Calculated properties

| Compound | Space group | expt. | Method | Bulk modulus [GPa] |
|---|---|---|---|---|
| NbW | Pm-3m | - | DFT (LDA) | 265 |
| PdRhCo4Pt2 | P2/m | - | MACE-MPA-0 (machine-learned potential) | 214 |
| GaSb | - | bulk modulus 55 GPa (cubic) | DFT-PBE | 45 |
| AgCoCu | P3m1 | - | EAM (force field) | 134 |
| In6N5P | P3m1 | - | PET-OMAD-S (machine-learned potential) | 113 |
| Mo2TaTi | P2/m | - | PET-MAD-S 1.6 (machine-learned potential) | 160 |
| BeCGeTe | I2_12_12_1 | - | PET-MAD-S 1.6 (machine-learned potential) | 95 |
| Ga3InSb4 | Pm | - | PET-MAD-S 1.6 (machine-learned potential) | 46 |